LDA gives Cs2LiFeCl6 [Fm-3m] (remark: not the ground state; doubtful: it includes the strain energy of another functional's geometry) an enthalpy of formation of -1.7 eV per atom.
r2SCAN gives In4GaSb5 [R-3m] (at 2 GPa) a density of electronic states g(E) within roughly 0.2 eV on either side of the Fermi level of 0.547 states/eV per atom.